DFT results

crystal; symmetry; system; functional; result; expt.
GaTlCs2F6; P-3m1; -; r2SCAN; "crystallographic density D_x 4.56 g/cm³; energy relative to competing phases 56 meV per atom; cohesive energy (E_coh) 3.92 eV/atom"; -
Zr2SrBaO6; Pmc21; -; r2SCAN; "crystallographic density D_x 5.80 g/cm³; energy relative to competing phases 11 meV per atom; cohesive energy (E_coh) 6.81 eV/atom"; -
HfSCl; Pmmn; spin polarisation off; r2SCAN+rVV10; "crystallographic density D_x 6.29 g/cm³; cohesive energy (E_coh) 5.60 eV/atom; electronic density of states at the Fermi level N(E_F) 0.332 per eV per atom"; -
NiLuC2; P4/nmm; -; r2SCAN; "crystallographic density D_x 9.85 g/cm³; energy relative to competing phases 65 meV per atom; cohesive energy (E_coh) 6.40 eV/atom; electronic density of states at the Fermi level N(E_F) 0.41 per eV per atom"; -
CoMgB; P4/nmm; -; r2SCAN+rVV10; "crystallographic density D_x 4.55 g/cm³; cohesive energy (E_coh) 4.52 eV/atom; electronic density of states at the Fermi level N(E_F) 0.208 per eV per atom"; -
PtPdBr4; P-4n2; spin polarisation off; r2SCAN+rVV10; "crystallographic density D_x 6.32 g/cm³; cohesive energy (E_coh) 3.05 eV/atom"; -
Fe2Tl3Br2Cl7; Cm; -; r2SCAN+U+rVV10; crystallographic density D_x 5.20 g/cm³; -
CeGdSc2O6; P21/m; -; r2SCAN+U; "crystallographic density D_x 6.25 g/cm³; energy relative to competing phases 6 meV per atom"; -
In5CoNa; P4/mmm; -; r2SCAN; "crystallographic density D_x 7.01 g/cm³; energy relative to competing phases 57 meV per atom; cohesive energy (E_coh) 2.60 eV/atom; electronic density of states at the Fermi level N(E_F) 0.36 per eV per atom"; -
C6H4O2S2; P-1; -; r2SCAN+D4; "crystallographic density D_x 1.65 g/cm³; energy relative to competing phases 304 meV per atom"; -
RhNiH; P3m1; -; r2SCAN; "crystallographic density D_x 10.00 g/cm³; cohesive energy (E_coh) 4.08 eV/atom; electronic density of states at the Fermi level N(E_F) 0.707 per eV per atom"; -
Mn4RbAsSe3; Amm2; -; r2SCAN; "crystallographic density D_x 3.97 g/cm³; energy relative to competing phases 9 meV per atom; cohesive energy (E_coh) 3.60 eV/atom"; -
ZnLi2B2O5; Cm; -; r2SCAN; "crystallographic density D_x 3.01 g/cm³; energy relative to competing phases 46 meV per atom; cohesive energy (E_coh) 5.45 eV/atom"; -
Mn4RbO8; C2/m; -; r2SCAN; "crystallographic density D_x 5.11 g/cm³; cohesive energy (E_coh) 4.87 eV/atom; electronic density of states at the Fermi level N(E_F) 0.16 per eV per atom"; -
Fe2SrO4; P21/m; -; r2SCAN+U; crystallographic density D_x 5.18 g/cm³; -
Cr3Au2Be2O12; C2; -; PBE; "crystallographic density D_x 3.82 g/cm³; energy relative to competing phases 40 meV per atom; cohesive energy (E_coh) 4.95 eV/atom"; -
WI3; P63/mcm; -; r2SCAN+U+rVV10; "crystallographic density D_x 6.30 g/cm³; energy relative to competing phases 25 meV per atom"; -
GaLiRb2F6; P-3m1; -; r2SCAN; "crystallographic density D_x 4.00 g/cm³; energy relative to competing phases 30 meV per atom; cohesive energy (E_coh) 4.19 eV/atom"; -
Mn2Sr2OSe2F2; I4/mmm; -; r2SCAN; "crystallographic density D_x 5.10 g/cm³; energy relative to competing phases -9 meV per atom; cohesive energy (E_coh) 4.77 eV/atom"; -
SnHf2S5; C2/m; spin polarisation off; PBE; "crystallographic density D_x 4.33 g/cm³; cohesive energy (E_coh) 5.19 eV/atom"; -
SnRbF3; P63mc; -; PBEsol; crystallographic density D_x 3.08 g/cm³; -
Co2CeSi2; I4/mmm; spin polarisation off; r2SCAN; "crystallographic density D_x 6.98 g/cm³; cohesive energy (E_coh) 5.23 eV/atom; electronic density of states at the Fermi level N(E_F) 0.956 per eV per atom"; -
Mo4NaS8; R3m; -; r2SCAN; "crystallographic density D_x 4.12 g/cm³; energy relative to competing phases 25 meV per atom; cohesive energy (E_coh) 4.61 eV/atom; electronic density of states at the Fermi level N(E_F) 0.39 per eV per atom"; -
NpK2O4; I4/mmm; -; r2SCAN; "crystallographic density D_x 5.17 g/cm³; energy relative to competing phases -80 meV per atom; cohesive energy (E_coh) 5.21 eV/atom"; -
TlTaO3; Fd-3m; -; r2SCAN; "crystallographic density D_x 9.50 g/cm³; cohesive energy (E_coh) 6.19 eV/atom"; -
Li4NCl; R-3m; -; r2SCAN; "crystallographic density D_x 1.71 g/cm³; energy relative to competing phases -7 meV per atom; cohesive energy (E_coh) 3.07 eV/atom"; -
ordered Na0.75Li0.25Br; Cmc21; -; PBE; "crystallographic density D_x 3.02 g/cm³; energy relative to competing phases 18 meV per atom; cohesive energy (E_coh) 2.86 eV/atom"; -
spinel cadmium thioaluminate; Fd-3m; -; r2SCAN; "crystallographic density D_x 3.58 g/cm³; cohesive energy (E_coh) 4.01 eV/atom"; density = 3.65 g/cm³ (spinel, high-pressure phase, made at 4.5 GPa and 400 C, X-ray density)
Nb2MnS4; Cc; -; r2SCAN+rVV10; "crystallographic density D_x 4.97 g/cm³; energy relative to competing phases 17 meV per atom; cohesive energy (E_coh) 5.49 eV/atom"; Mn0.5NbS2 (alloy, hexagonal): density = 4.71 g/cm³
Ac3SbO3F3; R3m; -; r2SCAN+rVV10; "crystallographic density D_x 7.73 g/cm³; energy relative to competing phases 40 meV per atom; cohesive energy (E_coh) 6.27 eV/atom"; -
Mn2FeO6; Pc; -; r2SCAN+U; crystallographic density D_x 5.16 g/cm³; -
BiPdLi2; F-43m; -; PBE; "crystallographic density D_x 7.69 g/cm³; cohesive energy (E_coh) 2.89 eV/atom; electronic density of states at the Fermi level N(E_F) 0.33 per eV per atom"; -